First-principles data

Compound  Symmetry  Case  Functional  Remark  Result
bixbyite In2O3  Ia-3  Sn on In's site next to interstitial O, charge +1, on the In site with 6 O at 2.13 to 2.23 Å, atom: Sn with 6 O at 2.02 to 2.15 Å, part of the defect  r2SCAN  -  ground-state Bader charge of Sn 2.50 e
an extra Sn atom in amorphous W2N  -  relaxed from the largest voids, mean over sites  r2SCAN  a learned potential made the glass  QTAIM charge of Sn at the equilibrium position 0.43 e; volume assigned to tin at rest by Bader partitioning of the charge density 18.4 Å^3; magnetic moment of Sn at rest 0.0 μB; nearest-neighbour distance from Sn at its equilibrium position 2.42 Å
cassiterite (SnO2)  -  interstitial hydrogen atom, charge state +1  r2SCAN  -  Bader effective charge of an individual Sn atom at a distance of 2.7 Å from the defect center 2.57 e; Bader effective charge of an individual O atom at a distance of 3.0 Å from the defect center -1.27 e; mean Bader charge on 2 Sn atoms at 3.3 Å from the defect centre 2.58 e; mean Bader charge on 2 O atoms at 3.4 Å from the defect centre -1.28 e; mean Bader charge on 2 O atoms at 3.5 Å from the defect centre -1.28 e
Sn atom inserted into amorphous TiN  -  relaxed from the largest voids, site-averaged  r2SCAN  a learned potential made the glass  QTAIM charge of Sn at the equilibrium position -0.09 e; volume assigned to tin at rest by Bader partitioning of the charge density 24.1 Å^3; magnetic moment of Sn at rest 0.0 μB; nearest-neighbour distance from Sn at its equilibrium position 2.18 Å